DFT results

| Compound | Symmetry | System | Functional | Remark | Maximum S²σ/τ at room temperature [×10¹⁰ W/(m K² s)] | Maximum S²σ/τ at 600 K [×10¹⁰ W/(m K² s)] | Maximum S²σ/τ at 900 K [×10¹⁰ W/(m K² s)] |
|---|---|---|---|---|---|---|---|
| KNaMoO2F4 | P4/nmm | holes | HSE06 with spin–orbit coupling | The holes are so heavy that they may hop rather than move in bands, which the calculation assumes | 9.7 | 9.4 | 8.6 |